Calculated properties

| Crystal | Symmetry | System | Theory | Result |
|---|---|---|---|---|
| SrCoO2 | Fmmm | - | r2SCAN | formation energy per atom -2.06 eV/atom |
| half-Heusler HfCoSb | F-43m | element: Sb | r²SCAN, harmonic | one-dimensional root-mean-square displacement of antimony at 298 K from r2SCAN 0.06 angstrom |